Formula; Space group; System; Method; Calculated maximum gap around the Fermi energy [eV]; Calculated energy gap between occupied and unoccupied states [eV]
S1 Se2 Te1 W2; P3m1; neutral point defect V(Se) (site 1 of 2), 24-atom cell; r²SCAN+rVV10; 0.532; 0.532